Calculated properties

We ran DFT-r2SCAN on Ag4Hf3V3 (space group Amm2) (remark: doubtful) and found that its energy of mixing from V3Ag2 and Hf3Ag2 in the I4/mmm structure is -3.520 meV/atom.